First-principles data

According to PBEsol on r2SCAN geometries, substitutional Mg on the W site in amorphous W50Si20N30 (arithmetic mean over sites) (remark: not checked against measurements; a learned potential made the glass; other atoms move most in some hops; some hops end in hardly any well; sites were chosen for an easy hop of the host's atom) has a vacancy exchange barrier with a neighboring W vacancy of 0.34 eV. At the r2SCAN meta-GGA level, P on W's site in amorphous Ru46W28N26 (mean over sites) (remark: not checked against measurements; a learned potential made the glass; only 2 sites gave a value; sites were chosen for an easy hop of the host's atom) shows a vacancy exchange barrier with a neighboring W vacancy of 1.59 eV.